Formula  Symmetry  Case  Functional  Remark  Result
wurtzite AlN doped with 16.7% Y on the cation sites, with the dopants aligned in continuous columns along the c axis  -  stress-free Al$_{40}$Y$_{8}$N$_{48}$ supercell, coherent polarization reversal via the layered hexagonal structure  r2SCAN meta-GGA  -  ferroelectric polarization P$_{s}$ along c, half of the total reversal 2P_s 118.4 μC cm⁻²
BiSbTe$_{3}$  P2/m, no. 10  Sn at the Sb position, alloy with an ordered atomic arrangement  r2SCAN+rVV10  -  Bader charge on Sn for defect charge state q = -1 0.66 e
N dangling bond (backed by two Si) with added H near the interface of SiO2 on Si3N4 (model 2)  -  5.1 Å into the a-Si$_{3}$N$_{4}$ from interface 1  HISS  one site in one model; shallow levels aren't counted; a lower structure may be missing  lowest-formation-energy charge state across the whole amorphous Si$_{3}$N$_{4}$ band gap 0.00 e
amorphous In-Ga-Zn oxide (In:Ga:Zn = 1:1:2)  -  O atom (bonded to 1 In, 1 Ga and 1 Zn; 2.79 Å from the defect) at an O vacancy with one H 2.1 Å away (charge -1; as H on metal; the missing O was bonded to 2 Ga and 1 Zn; the metals nearest to the vacant site are Ga at 1.4 Å, Ga at 1.4 Å, Zn at 2.1 Å, In at 3.1 Å and Zn at 3.1 Å)  r2SCAN meta-GGA  not checked against measurements; a learned potential made the glass; metals trap two of the electrons, and in HSE06 such forms are almost never as stable as charge +1; without the cell's charged background, about 0.2 eV higher per unit of positive charge; with the core hole its sign may differ  initial-state O 1s binding energy relative to the average for oxygen in the defect-free film -0.39 eV; change in the atom's initial-state O 1s binding energy on introducing the defect -0.04 eV